Simulation summary

clean TiN(100), bis(ethylcyclopentadienyl)ruthenium adsorbed on a full inhibitor layer of phenylphosphonic acid (bound by PhPO3H2 → PC6H6O3* + ½ H2; 4.5 per nm²), 1.78 nm² cell by optB88-vdW//r2SCAN+rVV10 (remark: not checked against measurements; its electronic state is in doubt) -> molecular ΔE_ads (negative for binding) -0.97 eV
amorphous HfO2 with 6.7 OH per nm², tetrakis(dimethylamido)hafnium adsorbed on a full inhibitor layer of butanoic acid (bound by nPrCOOH + OH* → C4H7O2* + H2O; 5.0 per nm²), less one molecule per cell,, 1.19 nm² cell by rev-vdW-DF2//r2SCAN+rVV10 (remark: not checked against measurements; one patch of a glass that a learned potential made) -> molecular ΔE_ads (negative for binding) -0.72 eV
amorphous Al2O3 with 7.2 OH per nm², bis(acetylacetonato)dioxomolybdenum adsorbed on a full inhibitor layer of acetylacetone (enol) (bound by Hacac + OH* → C5H7O2* + H2O; 3.6 per nm²), less one molecule per cell,, 1.11 nm² cell by rev-vdW-DF2//r2SCAN+rVV10 (remark: not checked against measurements; crowded by its periodic images; one patch of a glass that a learned potential made; the slab has a lower form) -> molecular ΔE_ads (negative for binding) -0.95 eV
non-crystalline SiO2 with 4.1 surface OH groups per square nanometer, bis(N,N'-diisopropylacetamidinato)cobalt adsorbed on a full inhibitor layer of (dimethylamino)trimethylsilane (bound by SiMe3(NMe2) + H* → SiC3H9* + C2H7N; 2.8 per nm²), 1.45 nm² cell by r2SCAN+rVV10 (remark: not checked against measurements; one patch of a glass that a learned potential made; the slab has a lower form) -> molecular ΔE_ads (negative for binding) -0.80 eV
bare Ru(0001), dicobalt hexacarbonyl tert-butylacetylene adsorbed on a full inhibitor layer of butanethiol (bound by BuSH → C4H9S* + ½ H2; 5.7 per nm²), less one molecule per cell,, 1.57 nm² cell by rev-vdW-DF2//r2SCAN+rVV10 (remark: not checked against measurements) -> molecular ΔE_ads (negative for binding) -0.66 eV
Cu(111) (clean surface), H2 adsorbed on a full inhibitor layer of isopropanol (bound by iPrOH → C3H7O* + ½ H2; 3.4 per nm²), 1.48 nm² cell by rev-vdW-DF2//r2SCAN+rVV10 (remark: r2SCAN+rVV10 missed its lab check on layers' densities and losses) -> molecular ΔE_ads (negative for binding) -0.06 eV
bare W(110), tetraisopropoxohafnium adsorbed on a full inhibitor layer of aniline (bound by aniline → C6H6N* + ½ H2; 2.7 per nm²), less one molecule per cell,, 1.48 nm² cell by r2SCAN+rVV10 (remark: not checked against measurements) -> molecular ΔE_ads (negative for binding) -1.47 eV
amorphous Si3N4, surface groups: 4.3 NH2/nm² + 4.3 NH/nm², tetrakis(dimethylamido)hafnium adsorbed on a full inhibitor layer of phenol (bound by phenol → C6H5O* + H*; 1.7 per nm²), less one molecule per cell,, 1.16 nm² cell by rev-vdW-DF2//r2SCAN+rVV10 (remark: not checked against measurements; one patch of a glass that a learned potential made; the slab has a lower form) -> molecular ΔE_ads (negative for binding) -0.93 eV
amorphous WO3 with 4.1 OH/nm² (model of the native oxide on W), HfCl4 adsorbed on a full inhibitor layer of trimethoxy(propyl)silane (bound by Si(nPr)(OMe)3 + H* → SiC5H13O2* + CH4O; 2.0 per nm²), less one molecule per cell,, 1.46 nm² cell by r2SCAN+rVV10 (remark: not checked against measurements; one patch of a glass that a learned potential made) -> molecular ΔE_ads (negative for binding) -1.59 eV
bare Mo(110), MoF6 adsorbed on a full inhibitor layer of (dimethylamino)trimethylsilane (bound by SiMe3(NMe2) → SiC5H14N* + ½ H2; 2.0 per nm²), less one molecule per cell,, 1.54 nm² cell by optB88-vdW//r2SCAN+rVV10 (remark: not checked against measurements) -> molecular ΔE_ads (negative for binding) -3.49 eV
uncovered cubic TaN(100) in a distorted form, MoCl5 adsorbed on a full inhibitor layer of bis(dimethylamino)dimethylsilane (bound by SiMe2(NMe2)2 → SiC4H12N* + C2H6N*; 1.3 per nm²), less one molecule per cell,, 1.54 nm² cell by rev-vdW-DF2//r2SCAN+rVV10 (remark: not checked against measurements; its electronic state is in doubt; the ideal slab's distortion is peculiar to this cell) -> molecular ΔE_ads (negative for binding) -7.55 eV